- K3 Na1 O2 (P-3m1): DFT-HSE06 mean electron effective mass 0.48 m_e
- Se4 Sr5 Te1 (I4/m): r2SCAN+D3(BJ) (remark: doubtful) mean electron effective mass 0.38 m_e
- Lu2S2Te (Immm): r2SCAN+D3(BJ)-ATM+SOC mean electron effective mass 0.35 m_e
- As8 Cd1 Si4 Zn3 (C2): DFT-PBEsol mean electron effective mass 0.08 m_e
- Cd1 Cl2 O2 Pb2 (C2/m), sheet, 2 layers: r2SCAN+rVV10 mean electron effective mass 0.48 m_e
- SrCaSb (I4/mmm): DFT-r2SCAN (remark: doubtful) mean electron effective mass 0.68 m_e
- Ga4AlPSb4 (Imm2): r2SCAN+SOC (remark: doubtful: the gap is so narrow that the bands may be inverted) mean electron effective mass 0.05 m_e
- Ca4 Ge1 Si3 Sr4 (I4mm): optPBE-vdW mean electron effective mass 0.37 m_e
- Al1 Ga1 Na2 O4 (I-4): DFT-PBEsol mean electron effective mass 0.38 m_e
- Hf2 S3 Se1 (Pm), sheet, 1 layer: rVV10 mean electron effective mass 0.41 m_e
- Cd6 S1 Se1 Te8 Zn4 (P1): mBEEF mean electron effective mass 0.11 m_e
- Hf1 K2 Li2 Se4 (C2/m): r2SCAN+rVV10+SOC (remark: doubtful) mean electron effective mass 0.48 m_e
- Ag6 As1 P1 Se8 (Pm): SCAN mean electron effective mass 0.15 m_e
- I2 La2 O8 Sb3 Y1 (I4mm): DFT-r2SCAN mean electron effective mass 1.08 m_e
- Al1 Ga1 N12 Sc8 Y2 (Cm): DFT-r2SCAN (remark: doubtful) mean electron effective mass 0.30 m_e
- SnSi5N8 (Pm): DFT-HSE06 mean electron effective mass 0.51 m_e
- SrHN (I4mm): rev-vdW-DF2 mean electron effective mass 0.30 m_e
- La1 O12 Sc3 Sn2 Sr2 (R3): DFT-PBEsol mean electron effective mass 0.70 m_e
- Mo1 Te4 W1 (Cmm2), sheet, 2 layers: rev-vdW-DF2 (remark: doubtful) mean electron effective mass 0.43 m_e
- CoTeMoO6 (P21212), sheet, 1 layer: DFT-HSE06 (remark: not the ground state) mean electron effective mass 0.97 m_e
- Ge1 Pb4 Te5 (I4): DFT-r2SCAN mean electron effective mass 0.29 m_e
- Se4 Sn1 Zr1 (P2<sub>1</sub>/m), sheet, 2 layers: TASK mean electron effective mass 0.68 m_e
- ZnIn2Se4 (P-42m): DFT-r2SCAN mean electron effective mass 0.14 m_e
- Li2 Mg1 S4 Si1 (I-42m): TASK mean electron effective mass 0.51 m_e
- Br1 Cl3 H2 Li1 Rb1 (P1): DFT-PBEsol mean electron effective mass 0.44 m_e
- Bi3Sb3Se4S2Te3 (P1): DFT-r2SCAN mean electron effective mass 0.15 m_e
- Bi1 Si1 Te3 (R-3): sX-LDA mean electron effective mass 0.14 m_e
- As3 B4 P1 (P-43m): DFT-r2SCAN mean electron effective mass 0.30 m_e
- Ba2 Ca1 S3 (Immm): TASK (remark: doubtful) mean electron effective mass 0.46 m_e
- Bi2 Cs1 Pt1 Rb1 (Cmcm): vdW-DF-C09 mean electron effective mass 0.23 m_e
- La2 O5 Sr2 (Cmce): SOGGA mean electron effective mass 1.23 m_e
- Ga1 In1 Se2 (Pmma): r2SCAN+D4 mean electron effective mass 0.14 m_e